DD-r²SCANH with spin-orbit coupling gives B2 F14 Mg1 Sb2 (space group R3) a computed electronic band gap of 8.78 eV. a hydrogen-like model (on r²SCAN's band mass) gives a lanthanum atom occupying a strontium lattice site (La_Sr) in strontium tin sulfide SrSnS3 (space group Pnma) (remark: a hydrogen-like estimate) a donor ionisation energy (E_C − E_D) of 0.03 eV and a distance of the deepest charge transition level from the closer band edge of 0.03 eV. r²SCAN+U predicts that the (100) facet of cesium nickel tungsten oxide Cs2Ni2W3O12 (space group P213) has a surface energy σ of 0.47 J/m^2. Meep, on r²SCAN with the gap of HSE06 predicts that LiZnTiVN4 (space group Pc) (gap: HSE06) has a mask ΔBF between two pitches of 5.8 nm and a dense-line contrast of the mask of 98.3 %. r²SCAN+rVV10 predicts that ordered Hf0.5Zr0.5Se (space group P-6m2) has a V/N of 19.5 Å^3/atom. r2SCAN gives the vanadium ruthenium silicide V2RuSi (space group Pma2) a bulk elastic modulus of 246 GPa. r²SCAN+rVV10 gives lithium borocarbide (space group P63/mmc) a bulk elastic modulus of 160 GPa. r²SCAN+rVV10 gives TlGeTe2 (space group P21/c) a magnetization M of 0.00 μ_B/atom. r²SCAN+rVV10 gives the (010) facet of cesium telluride (space group Pnma) a surface energy σ of 0.31 J/m^2. r²SCAN+rVV10 gives ordered Cs2TeSe1.5S0.5 (space group Pm) a V/N of 37.4 Å^3/atom. Boltzmann equation in PET-MAD, on a structure that the potential relaxed and DFT didn't gives Ga1 Ge1 P1 (space group P3m1) (temperature: 300) a MLIP-BTE fraction of phonon thermal conductivity arising from intermode tunneling at 300 K of 0.00 %, a MLIP-BTE ratio of four-phonon to total scattering for heat-conducting modes at T = 300 K of 9.0 %, a κ-weighted median phonon MFP (MLIP, BTE, 300 K) of 292.5 nm, a lattice thermal conductivity along the a axis at 300 K from the Boltzmann transport equation with a machine learning interatomic potential of 42.37 W m⁻¹ K⁻¹, a lattice thermal conductivity κ_b at 300 K from BTE calculations with an ML potential of 42.37 W m⁻¹ K⁻¹ and a c-axis lattice thermal conductivity at 300 K from the Boltzmann transport equation with a machine-learned potential of 35.97 W m⁻¹ K⁻¹. r2SCAN gives TiP-type HfAs a V/N of 19.7 Å^3/atom.